[linear response in r2SCAN] FeB-type zirconium monogermanide: electron-phonon mass enhancement parameter λ = 0.13
[DFT-r2SCAN] tetragonal Tm5Cd3 (space group No. 123): formation energy per atom = -0.3 eV atom⁻¹
[DFT-r2SCAN] tetragonal Hf2Zn3 (space group No. 139): D_calc = 10.86 g cm⁻³, decomposition energy ΔE_d (compound minus competing phases) = 91 meV per atom, cohesion energy = 3.61 eV atom⁻¹, N(E_F) = 0.61 per eV per atom
[Boltzmann equation in the hybrid HSE06, with Ca's mass set to 207] CaSc2Te4 (space group P2/m), temperature: 300, mass of: Ca, mass: 207.0: HSE06 Boltzmann-transport mean phonon thermal conductivity at room temperature with mass substitution on one element = 2.22 W/(m K), phonon thermal conductivity κ_ph in the best heat-conducting direction at room temperature from HSE06 Boltzmann transport, with the mass of one atomic species altered = 2.81 W/(m K), lowest directional κ_L at room temperature from the HSE06 phonon Boltzmann transport equation with one element's mass modified = 1.38 W/(m K), κ_L,max/κ_L,min at room temperature (HSE06 phonon BTE, mass of one element altered) = 2.04, mean lattice thermal conductivity κ_l at room temperature from HSE06 Boltzmann transport, with all elements monoisotopic and one assigned a different mass = 2.25 W/(m K), HSE06-BTE average phonon linewidth normalized by frequency at room temperature with mass substitution on one element = 1.94 %
[r2SCAN+U] columbite copper niobate: calculated min. direct gap = 2.40 eV, calculated electronic band gap E_g with SOC included = 2.33 eV; vs experimental value: CuNb2O6 (phase not stated): band gap 1.9 eV (powder, p-type, solution combustion synthesis, calcined at 600 C)
[DFT-r2SCAN] Ta3Re (space group Fm-3m): shear elastic modulus = 78 GPa, modulus of elasticity = 212 GPa
[DFT-r2SCAN] V3GaC (space group Cmcm): r2SCAN resistivity of a square wire of width 8 nm at room temperature, including any spin-orbit correction = 70.3 micro-ohm cm, electron Drude lifetime τ_D at room temperature from r2SCAN, with spin–orbit correction if any = 9.2 fs, r2SCAN Ziman electron-phonon resistivity at 77 K, SOC-corrected where applicable = 8.25 micro-ohm cm, plasma energy ħω_p calculated with r2SCAN, including any SOC shift = 2.72 eV, relative increase in electron-phonon resistivity with temperature at room temperature in r²SCAN (spin-orbit correction included, if any) = 0.393 % per K, maximum-to-minimum directional resistivity ratio = 2.04
[r2SCAN+rVV10] orthorhombic BaInAs(101) slab (space group No. 62): work function = 2.6 eV
[DFT-r2SCAN] orthorhombic Li3Zn2F7(201) slab (space group No. 36): surface formation energy = 0.7 J/m²
[strained cells' levels (r2SCAN, without spin-orbit coupling)] tetragonal ordered Mg0.2Zn0.8Te (space group No. 82), temperature: 600, bands: hse06, carriers: electrons, doping: 19: deformation potential constant E_1 for electrons = 6.6 eV
[derived from HSE06, and from the Bethe-Salpeter equation (on r2SCAN's bands, from G0W0's gap), with any spin-orbit correction] cubic Mg4Ta6O19 (space group No. 197): excitation energy of the lowest optically active exciton, including any spin-orbit correction = 4.37 eV
[DFT-r2SCAN] orthorhombic Sr5Nb2O10(130) slab (space group No. 36): surface formation energy = 0.8 J/m²